surface decomposition of SiF3CH3* to SiF2CH3* + F* on the Si termination of TiSi2(111) in the C54 phase was studied in harmonic transition-state theory on r2SCAN+rVV10//rev-vdW-DF2 (remark: the same calculation in rev-vdW-DF2 missed its lab check on barriers), where its log10(kf/s⁻¹) at 200 °C equals 1.2, its log10(kf/s⁻¹) at 300 °C equals 3.1, its log10(kf/s⁻¹) at 400 °C equals 4.4, its log10 of the reverse rate constant in s⁻¹ at 300 °C, per site at unit coverages equals 5.8 and its log10 of the reaction probability per gas-surface collision at 300 °C equals -10.1.
Within harmonic transition-state theory on optB88-vdW//rev-vdW-DF2, the reaction N2* → 2 N* on N/Ti-terminated TiN(100) (remark: the same calculation in rev-vdW-DF2 missed its lab check on barriers; a much lower path may exist) is found to have a log10(kf/s⁻¹) at 200 °C of -26.4, a log10(kf/s⁻¹) at 300 °C of -19.9, a log10(kf/s⁻¹) at 400 °C of -15.2, a log10 of the reverse rate constant in s⁻¹ at 300 °C, per site at unit coverages of 4.5 and a log10 of the reaction probability per gas-surface collision at 300 °C of -30.6.
the reaction Rh(CH2CHCH)(CO)2* → Rh(CO)2* + CH2CHCH* on Si-terminated MnP-type RhSi(011) (axes b < a < c) was studied in harmonic transition-state theory on RPBE//rev-vdW-DF2, where its log10(kf/s⁻¹) at 200 °C equals 13.0, its log10(kf/s⁻¹) at 300 °C equals 13.1, its log10(kf/s⁻¹) at 400 °C equals 13.1 and its log10 of the reverse rate constant in s⁻¹ at 300 °C, per site at unit coverages equals 7.3.
the elementary step P(CH3)3* + * → P(CH3)2* + CH3* on Cu(111) was studied in harmonic transition-state theory on RPBE//rev-vdW-DF2, where its log10(kf/s⁻¹) at 200 °C equals -6.2, its log10(kf/s⁻¹) at 300 °C equals -2.9, its log10(kf/s⁻¹) at 400 °C equals -0.5, its log10 of the reverse rate constant in s⁻¹ at 300 °C, per site at unit coverages equals 4.9 and its log10 of the reaction probability per gas-surface collision at 300 °C equals -15.7.
Within harmonic transition-state theory on rev-vdW-DF2, the reaction MoHCp(CO)3* + O* → MoH(CO)3* + cyclo[CH(O)CHCHCHCH]* on Mo(110) (remark: this method missed its lab check on barriers; only an estimate, as no saddle converged) is found to have a log10 of the forward rate constant in s⁻¹ at 200 °C, per site at unit coverages of -17.8, a log10 of the forward rate constant in s⁻¹ at 300 °C, per site at unit coverages of -12.4, a log10 of the forward rate constant in s⁻¹ at 400 °C, per site at unit coverages of -8.6 and a log10 of the reverse rate constant in s⁻¹ at 300 °C, per site at unit coverages of -0.6.
Within harmonic transition-state theory on optB88-vdW//rev-vdW-DF2, the reaction Ta((CH3)3CN)(N(CH3)2)3* → Ta(N(CH3)2)3* + (CH3)3CN* on Si-terminated TaSi2(10-12) (remark: the same calculation in rev-vdW-DF2 missed its lab check on barriers) is found to have a log10(kf/s⁻¹) at 200 °C of -0.5, a log10(kf/s⁻¹) at 300 °C of 1.7, a log10(kf/s⁻¹) at 400 °C of 3.3, a log10 of the reverse rate constant in s⁻¹ at 300 °C, per site at unit coverages of -9.7 and a log10 of the reaction probability per gas-surface collision at 300 °C of -0.5.
the reaction acac* + O* → CH3C(O)CC(CH3)O* + OH* on Ir(111) (acac: acetylacetonate) was studied in harmonic transition-state theory on optB88-vdW//rev-vdW-DF2 (remark: the same calculation in rev-vdW-DF2 missed its lab check on barriers), where its log10 of the forward rate constant in s⁻¹ at 200 °C, per site at unit coverages equals 5.6, its log10 of the forward rate constant in s⁻¹ at 300 °C, per site at unit coverages equals 7.0, its log10 of the forward rate constant in s⁻¹ at 400 °C, per site at unit coverages equals 8.0 and its log10 of the reverse rate constant in s⁻¹ at 300 °C, per site at unit coverages equals 5.2.
WO(OH)Cl2(ads) → WO2Cl2(ads) + H(ads) on Si-terminated tetragonal WSi2(112) was studied in harmonic transition-state theory on RPBE//rev-vdW-DF2 (remark: the surface itself rearranges), where its log10(kf/s⁻¹) at 200 °C equals 7.4, its log10(kf/s⁻¹) at 300 °C equals 8.5 and its log10(kf/s⁻¹) at 400 °C equals 9.2.
SiFN(CH3)2* → SiN(CH3)2* + F* on the Si-terminated CoSi2(111) surface was studied in harmonic transition-state theory on rev-vdW-DF2 (remark: this method missed its lab check on barriers), where its log10(kf/s⁻¹) at 200 °C equals 5.0, its log10(kf/s⁻¹) at 300 °C equals 6.6, its log10(kf/s⁻¹) at 400 °C equals 7.7 and its log10 of the reverse rate constant in s⁻¹ at 300 °C, per site at unit coverages equals 8.7.
Within harmonic transition-state theory on rev-vdW-DF2, the transfer of one hydrogen atom from SiH3Cl* to the surface, leaving SiH2Cl*, on Ni/Si-terminated NiSi(111) with Si preadsorbed at an areal density of 2.6 nm⁻² (periodic surface cell of 1.16 square nanometres) (remark: this method missed its lab check on clean surfaces' barriers) is found to have a log10(kf/s⁻¹) at 200 °C of 8.7, a log10(kf/s⁻¹) at 300 °C of 9.2, a log10(kf/s⁻¹) at 400 °C of 9.5, a log10 of the reverse rate constant in s⁻¹ at 300 °C, per site at unit coverages of 3.9 and a log10 of the reaction probability per gas-surface collision at 300 °C of -3.1.
SiHCl(ads) → SiH(ads) + Cl(ads) on the Ru(0001) surface was studied in harmonic transition-state theory on RPBE//rev-vdW-DF2 (remark: the barrier may be far too high, as the path may not begin at the reactant's lowest pose), where its log10(kf/s⁻¹) at 200 °C equals 6.5, its log10(kf/s⁻¹) at 300 °C equals 7.6, its log10(kf/s⁻¹) at 400 °C equals 8.3 and its log10 of the reverse rate constant in s⁻¹ at 300 °C, per site at unit coverages equals 6.9.
the reaction Al(iPr-amd)(C2H5)2* → Al(iPr-amd)(C2H5)* + C2H5* on Al-terminated θ-CuAl2(001) (iPr-amd: N,N'-diisopropylacetamidinate) was studied in harmonic transition-state theory on rev-vdW-DF2 (remark: this method missed its lab check on barriers), where its log10(kf/s⁻¹) at 200 °C equals 5.0, its log10(kf/s⁻¹) at 300 °C equals 6.3, its log10(kf/s⁻¹) at 400 °C equals 7.2, its log10 of the reverse rate constant in s⁻¹ at 300 °C, per site at unit coverages equals -0.1 and its log10 of the reaction probability per gas-surface collision at 300 °C equals -7.4.
the decomposition of adsorbed SiHCl to adsorbed SiH and adsorbed Cl on the silicon-terminated (10-11) face of hexagonal MoSi2 was studied in harmonic transition-state theory on rev-vdW-DF2 (remark: this method missed its lab check on barriers; the saddle has no imaginary mode on a rigid slab; the surface itself rearranges), where its log10(kf/s⁻¹) at 200 °C equals 11.1, its log10(kf/s⁻¹) at 300 °C equals 11.3, its log10(kf/s⁻¹) at 400 °C equals 11.4 and its log10 of the reverse rate constant in s⁻¹ at 300 °C, per site at unit coverages equals 7.1.
Within harmonic transition-state theory on optB88-vdW//rev-vdW-DF2, the reaction Al(C2H5)(EtCp)* → Al(EtCp)* + C2H5* on Al-terminated RuAl(100) (remark: the same calculation in rev-vdW-DF2 missed its lab check on barriers) is found to have a log10(kf/s⁻¹) at 200 °C of 7.4, a log10(kf/s⁻¹) at 300 °C of 8.6, a log10(kf/s⁻¹) at 400 °C of 9.5 and a log10 of the reverse rate constant in s⁻¹ at 300 °C, per site at unit coverages of 10.8.
Within harmonic transition-state theory on optB88-vdW//rev-vdW-DF2, the reaction MoCl* → Mo* + Cl* on Mo/N-terminated β-Mo2N(001) (remark: the same calculation in rev-vdW-DF2 missed its lab check on barriers) is found to have a log10(kf/s⁻¹) at 200 °C of 6.7, a log10(kf/s⁻¹) at 300 °C of 7.7, a log10(kf/s⁻¹) at 400 °C of 8.4 and a log10 of the reverse rate constant in s⁻¹ at 300 °C, per site at unit coverages of 11.3.
Within harmonic transition-state theory on rev-vdW-DF2, dissociation of cyclo[C(CH2CH3)(SiH2)CHCHCHCH]* into cyclo[C(CH2CH3)(SiH)CHCHCHCH]* and H* on the Ru/Si-terminated (110) slab of CsCl-type RuSi (remark: this method missed its lab check on barriers) is found to have a log10(kf/s⁻¹) at 200 °C of 8.7, a log10(kf/s⁻¹) at 300 °C of 9.6, a log10(kf/s⁻¹) at 400 °C of 10.2 and a log10 of the reverse rate constant in s⁻¹ at 300 °C, per site at unit coverages of 10.4.